Calculated properties

Task: estimate the DFT-PBEsol result for the band of the rock of SiH2 bonded to Cl and Si (mixed with the motion of the slab's own bonds; one mode per cell) at the reacting site after the step SiH3Cl(g) → SiH2Cl* + H* (at the two atoms of one dimer (bare Si and bare Si)) on clean, 2×1-reconstructed (001) face of silicon (2.4 nm² supercell) (remark: the product may have lower forms).
Answer: harmonic frequency 467 cm^-1

Task: estimate the r2SCAN+rVV10 result for Ga single atom on suspended monolayer h-BN containing a four-atom vacancy cluster (B + 3 nearest neighbours) (remark: this method missed its lab check; the top is a crossing of two electronic states).
Answer: transition-state energy relative to the isolated atom, for passage through the sheet 1.30 eV, E_f of the penetration transition state (μ_Ga = bulk Ga) 4.33 eV and E_TS for penetration vs. adatom on the pristine sheet 1.62 eV

Task: estimate the scalar-relativistic MP2 result for the Mn–Hg pair (neutral atoms, isolated) (lowest state found, referenced to the free atoms) (remark: not checked against measurements).
Answer: potential energy of interaction with the atoms 1.2 Å apart 76.29 eV, potential energy of interaction with the atoms 1.3 Å apart 52.36 eV, potential energy of interaction with the atoms 1.4 Å apart 36.29 eV, potential energy of interaction with the atoms 1.5 Å apart 25.01 eV, potential energy of interaction with the atoms 1.6 Å apart 17.18 eV and potential energy of interaction with the atoms 1.8 Å apart 8.145 eV

Task: estimate the transition-state theory on r2SCAN+rVV10 result for the reaction OctPO3H2 → C8H18O3P* + H* (by C-H scission; OctPO3H2 = octylphosphonic acid) on bare W(110) (1.48 nm² cell, gas at 10 Pa) (remark: this method missed its lab check on sticking probabilities; assumes that the H is carried off; crowded by its periodic images; with estimated vibrations).
Answer: lg(r_net / s⁻¹) per site, competing pathways excluded, T = 150 °C 4.2, lg(r_net / s⁻¹) per site, competing pathways excluded, T = 250 °C 4.2, lg(r_net / s⁻¹) per site, competing pathways excluded, T = 350 °C 4.2 and lg(r_net / s⁻¹) per site, competing pathways excluded, T = 450 °C 4.1

Task: estimate the DFT-r2SCAN result for CaZn5 [P6/mmm, no. 191] (remark: not checked against measurements).
Answer: Ca-s fraction of the projected DOS at the Fermi energy 5 %, Ca p-orbital share of the PDOS at E_F 3 %, Ca d-state weight in the summed PDOS at E_F 17 %, Zn-s fraction of the projected DOS at the Fermi energy 14 %, Zn p-orbital share of the PDOS at E_F 58 % and Zn d-state weight in the summed PDOS at E_F 2 %

Q: What does DFT-r2SCAN give for a-In-Zn-O (In:Zn = 5:1) containing an O_i defect (charge -2, as an oxide ion, with O bonded to In at 2.07 Å, In at 2.18 Å, In at 2.21 Å) (remark: a learned potential made the glass)?
A: The harmonic wavenumber of the highest localised defect vibration (host immobilised) is 521 cm^-1 and the q_Bader of that O is -1.29 e.

Q: What does r2SCAN+rVV10 on rescaled PBEsol geometries give for the open [1-100] step on the (0001) surface of ruthenium (Ru) [P6_3/mmc, no. 194] (average of the two alternating single-layer steps on the unreconstructed stepped (1 1 -2 11) surface with 7.4 Å wide terraces) (remark: such dipoles came out smaller than the few measured ones)?
A: The step-induced dipole moment μ per edge repeat (μ > 0 lowers the work function) is 0.416 D.

Task: estimate the HSE06-D3(BJ)//r2SCAN+rVV10 result for the reaction SiH4(g) → SiH3* + H* (dissociative adsorption; SiH3 goes to the As atom and H to the Ga atom) at a threefold atom at the trench's edge and the dimer atom that it bears (bare Ga and bare As) on clean β2(2×4)-reconstructed GaAs(001) (surface cell area 2.55 nm²) (remark: not checked against measurements).
Answer: adsorption energy before reaction (negative if bound) -0.47 eV and reaction energy ΔE, separated reactants → product -0.86 eV

Task: estimate the one-shot HSE06 on r2SCAN+rVV10 orbitals and geometries result for a free-standing (101) slab of polar orthorhombic (Pca21) HfO2 with 8 cation layers (c is the polar axis, positive surface N-doped and negative surface F-doped, each on 1 of its O sites per 36 Å² cell) (remark: not checked against measurements).
Answer: surface formation energy (mean of both faces, relative to the crystal and free HF and NH3 and H2O at 0 K) 1.80 J m⁻², energy relative to the bulk monoclinic (P21/c) phase and free HF and NH3 and H2O at 0 K 582.7 meV per cation, energy of the parent bulk crystal relative to the bulk monoclinic (P21/c) phase 71.9 meV per cation, energy change from the bare film (per pair of charges put on the faces, taking up HF and NH3 and giving off H2O, negative if favorable) -0.601 eV and ionization energy shift with respect to the bare film (referenced to the bulk band edge, average of both faces) 0.45 eV

Task: estimate the ωB97M-V//ωB97X-D3(BJ) result for gaseous Ge(O)Me (name: methyloxogermanium) (remark: not checked against measurements; spin-contaminated).
Answer: vertical IE 9.03 eV

Task: estimate the HISS result for interstitial O in a non-crystalline In-Ga-Zn mixed oxide (In:Ga:Zn = 2:1:1 by moles of metal) (E_F − E_CBM = 0, Δμ = 0 with respect to ½O2) (remark: a learned potential made the glass; not checked against measurements, and a related check on crystals missed).
Answer: SD of E_form over sites (charge state 0) 0.21 eV and SD of E_form over sites (charge state -2) 0.37 eV

Task: estimate the rev-vdW-DF2 result for AlCl on the (111) surface of molybdenum (remark: some starts fell apart, so it may be short-lived).
Answer: ZPE change on adsorption 0.04 eV, q_Bader(ads) 0.03 e, ΔΦ (after minus before adsorption) at one adsorbate per 1.2 nm² 0.21 eV and highest harmonic vibrational frequency of the adsorbate 329 cm^-1

Task: estimate the harmonic transition-state theory on optB88-vdW//rev-vdW-DF2 result for the reaction SiCl2* → SiCl* + Cl* on Si-terminated C54-TiSi2(111) precovered with 17.6 Si per nm² (1.36 nm² cell) (remark: the same calculation in rev-vdW-DF2 missed its lab check on clean surfaces' barriers; the surface itself rearranges; the layer rearranges into a lower form than its reference; an adsorbed state may be short-lived; the layer has a lower arrangement that the search missed; the search may have missed a lower arrangement of the layer).
Answer: log10 k_b (s⁻¹ per site, unit coverages) at 300 °C 4.7

Task: estimate the transition-state theory on r2SCAN+rVV10 (no better than guessing on published processes) result for the initial uptake of HfCl4 after the inhibitor acetylacetone (enol) (100 Pa; a full layer wherever it stays) on clean W(110) compared with amorphous SiO2 with an OH density of 4.1 nm⁻² (at 10 Pa precursor) (remark: this method missed its lab check on sticking probabilities; first steps on ideal surfaces, not a film's selectivity; one patch of a glass that a learned potential made; the limits are for a further step that takes 1 s or no time; the slab has a lower form; this approach missed its lab check on selectivity; uptake on W(110) is rough).
Answer: lower bound on the orders of magnitude by which uptake is faster on W(110) than on SiO2 at 150 °C -16.3, lower bound on the orders of magnitude by which uptake is faster on W(110) than on SiO2 at 250 °C -16.6, lower bound on the orders of magnitude by which uptake is faster on W(110) than on SiO2 at 350 °C -16.8, upper limit of the common logarithm of the uptake rate on W(110) divided by that on SiO2, 150 °C -9.5, upper limit of the common logarithm of the uptake rate on W(110) divided by that on SiO2, 250 °C -8.6 and upper limit of the common logarithm of the uptake rate on W(110) divided by that on SiO2, 350 °C -7.9

Task: estimate the r2SCAN-D4//ωB97X-D3(BJ) result for the gas-phase dissociative ionization e⁻ + InMe3(NMe3) → InMe2(NMe3) + CH3⁺ + 2 e⁻ (remark: not checked against measurements).
Answer: thermochemical threshold at 0 K 12.70 eV

Q: What does r2SCAN+rVV10 give for benzotriazole adsorbed on bare anatase TiO2(101) (molecular adsorbate, areal density 0.86 nm⁻²)?
A: The ΔE_ads (negative means binding) is -1.40 eV.

Q: What does r2SCAN+rVV10 give for a free-standing (111) slab of polar orthorhombic (Pca21) ZrO2 with 6 cation layers (polar axis ∥ c, adsorbate-free) (remark: not checked against measurements)?
A: The separation of cation layers 1 and 2 (layer 1 at the face with positive polarization charge) is 2.950 Å, the separation of cation layers 2 and 3 (layer 1 at the face with positive polarization charge) is 2.990 Å, the separation of cation layers 3 and 4 (layer 1 at the face with positive polarization charge) is 2.986 Å, the separation of cation layers 4 and 5 (layer 1 at the face with positive polarization charge) is 2.982 Å and the separation of cation layers 5 and 6 (layer 1 at the face with positive polarization charge) is 2.968 Å.

Task: estimate the ωB97M-V/C-PCM//B3LYP-D4 result for the aqueous cleavage of the Si-N bond of Si(NH2)3-NH2 (a cluster model of silicon nitride) by HO2⁻ (keeping its O-O bond) (3 extra explicit H2O, [etchant] = 1 M, associative pathway) (remark: this method missed its lab check; ωB97M-V's Si-N barriers are far below those from measured etch rates).
Answer: Gibbs energy of activation at 25 °C taken as the largest increase from the reactants or any preceding minimum 62.2 kJ mol⁻¹ and log10 k (Eyring, per bond, k in s⁻¹, 25 °C, 1 M etchant) 1.9

Task: estimate the DFT-r2SCAN result for a pair of hydrogen and nitrogen interstitials in aluminum (Al) [Fm-3m, no. 225] (supercell of 108 sites, d(H–N) = 3.36 Å, no host neighbors in common, CN(H–Al) = 4, CN(N–Al) = 4).
Answer: relaxation volume change ΔV_rel on pairing 0.2 Å3, maximum displacement d_max of the host atoms 0.17 Å, net Bader charge of hydrogen -1.15 e, d_min(H-Al) 1.87 Å, net Bader charge of nitrogen -2.46 e and d_min(N-Al) 1.86 Å

Task: estimate the HSE06 (relaxed in HSE06) result for Cl on O's site in amorphous In-Ga-Zn oxide (In:Ga:Zn = 3:1:1) (mean over sites) (remark: a learned potential made the glass; not checked against measurements).
Answer: O vacancy filling energy relative to ½Cl2 (q = 0 empty, q = +1 filled, E_F at the CBM, negative if exothermic) -1.86 eV and O vacancy filling energy relative to ½Cl2 (q = +2 empty, q = +1 filled, E_F at the CBM, negative if exothermic) -1.56 eV

Task: estimate the B3LYP-D4/C-PCM with no outer waters result for [Ta(NH2O)(OH)4(H2O)] in aqueous solution (distorted pentagonal bipyramidal, singlet, ligand bound by 1 O on N and 1 amine N; ligand, in any protonation state: hydroxylamine).
Answer: highest vibrational wavenumber in the harmonic approximation 3837 cm^-1

Q: What does HISS give for Sn_Ga + H near the interface of amorphous Al2O3 on amorphous InGaZnO4 (2.5 Å into the a-InGaZnO4 from interface 1) (remark: one site in one model; shallow levels aren't counted; includes a wider rearrangement of the stack)?
A: The Fermi-level-independent charge state in the band gap of amorphous InGaZnO4 is 2 e.

Q: What does rev-vdW-DF2 give for splitting of chemisorbed SiBr2I into adsorbed SiBrI and a bromine adatom on Si-terminated MoSi2(112) with the tetragonal structure (remark: the saddle has no imaginary mode on a rigid slab)?
A: The Br-Si bond length in the transition state (breaking bond) is 2.75 Å, the net charge on the adsorbate at the saddle point (Bader partitioning) is -0.56 e and the E_ZPE(TS) − E_ZPE(IS) is -0.02 eV.

Q: What does DFT-HSE06 give for SrCd2 [Imma, no. 74] (r2SCAN-optimized geometry with lattice parameters a < b < c)?
A: The areal ballistic conductance for transport normal to the (111) plane is 0.382 ×10¹⁵ S/m².